{"compound": "Rb2Co2As2O7", "space_group": "Imm2", "method": "PBE+U", "largest on-site spin moment [μB]": 2.940}